DFT results

According to r²SCAN, tetragonal Pd-Pt-Sn compound PdPtSn4 in P4/mmm, tetragonal has an atomic volume of 23 Å³ per atom.

At the r2SCAN shifted to the HSE06 gap level, rhombohedral CaMgIn4S8 (calcium magnesium indium sulfide) in R3m, rhombohedral shows a computed absorption threshold measured from the band-gap energy of 0.42 eV, an absorption threshold for vertical transitions at α = 10 μm⁻¹ of 3.13 eV, a direct absorption coefficient at 589 nm of 1.7 per μm and an ideal solar cell efficiency η (thickness L = 0.5 μm, direct absorption) of 17.7 %.

At the r2SCAN+U level, CaFeF4 in I4/mcm shows a magnetic moment of 0.0 μB/atom.

According to r²SCAN, orthorhombic Rh-Pd-Sn compound RhPd3Sn2 in Pmc21, orthorhombic has an average interband contribution to Im(ε) in the 800–2500 nm range of 47.

According to r2SCAN+rVV10, orthorhombic CsYbGaTe3 (cesium ytterbium gallium telluride) in Cmcm, orthorhombic has a DOS at the Fermi level of 0.70 per eV per atom.

At the r2SCAN+rVV10 level, Ni3P2Se8 in P-3m1 shows an electron effective mass in the ab plane of 0.32 m_0 and an effective mass of electrons along the crystallographic c axis of 0.47 m_0.

At the HSE level, Pd3SnTe in Pmc21 shows a computed band gap including spin-orbit coupling of 0.00 eV.

According to r²SCAN, monoclinic NaSbP2S6 in P21/c, monoclinic has an atomic volume of 23 Å³ per atom.

According to r2SCAN+rVV10 shifted to the HSE06 gap, tetragonal Tl9SmTe6 (thallium samarium telluride) in I4/m, tetragonal has a refractive index perpendicular to the c axis at 589 nm of 5.29 and a n_c(589 nm) of 5.52.

According to r²SCAN, hexagonal Y-Rh-Sn compound YRh3Sn2 in P6/mmm, hexagonal has an ε_1 at 633 nm of -7.0 and an Im(ε) at 633 nm of 11.

According to r2SCAN+U, monoclinic AgFeO2 (silver iron oxide) in C2/c, monoclinic has a m_e* (7° from a*) of 0.90 m_0, a b-axis electron effective mass of 1.4 m_0 and a conduction-band effective mass at 7° from the c axis of 2.7 m_0.

At the r2SCAN+rVV10 level, monoclinic C7H5ONS in P21, monoclinic shows an electron occupation of the 2p subshell per nitrogen atom of 3.7, a normalized first moment of the occupied N 2p projected density of states about the VBM of -7.12 eV, an electron occupation of the 3p subshell per sulfur atom of 4.4 and a normalized first moment of the occupied S 3p projected density of states about the VBM of -1.53 eV.